1. WTb2B6 (P6/mmm): PBE bulk modulus B 209 GPa
2. Ir3ReY2B4 (C2): PBE bulk modulus B 191 GPa
3. pyrochlore TaTlO3: r2SCAN bulk modulus B 149 GPa
4. Zn2Li5Ge2 (P-3m1), nonmagnetic calculation: r2SCAN bulk modulus B 50 GPa
5. Hg3Tl4O4 (P2/m): r2SCAN+rVV10 bulk modulus B 28 GPa
6. CdAs (P21/c): r2SCAN+rVV10 bulk modulus B 59 GPa
7. NiTa4Si (P4/mcc): r2SCAN bulk modulus B 229 GPa
8. Sn2Zn2Ba (P4/nmm): r2SCAN bulk modulus B 50 GPa
9. monoclinic CoGe (C2/m): r2SCAN bulk modulus B 169 GPa
10. PdYC2 (Amm2), nonmagnetic calculation: r2SCAN bulk modulus B 141 GPa
11. GaAg3 (P63/mmc): r2SCAN bulk modulus B 99 GPa
12. Ru3ZnP2 (P-4m2): r2SCAN bulk modulus B 208 GPa
13. Nb4O5 (Cmmm): PBE bulk modulus B 213 GPa
14. NiYbC2 (Cc), nonmagnetic calculation: r2SCAN bulk modulus B 145 GPa
15. BeIrZr (P-62m): r2SCAN bulk modulus B 197 GPa
16. ScMgCuS3 (R3m): r2SCAN+rVV10 bulk modulus B 85 GPa
17. GdHTe (P-6m2): r2SCAN bulk modulus B 71 GPa
18. alpha-BaZn2As2 (Pnma): r2SCAN+rVV10 bulk modulus B 62 GPa
19. ScNi2In (Fm-3m): r2SCAN bulk modulus B 133 GPa
20. VWB (Cmcm): PBE bulk modulus B 285 GPa
21. Pb2CuCs3Ge2 (Pmmn): r2SCAN+rVV10 bulk modulus B 17 GPa
22. AlTl2F5 (P4/mmm): r2SCAN+rVV10 bulk modulus B 37 GPa
23. Co2GdSi2 (I4/mmm): r2SCAN bulk modulus B 150 GPa
24. Ni2ReZrB2 (Cmmm): r2SCAN bulk modulus B 250 GPa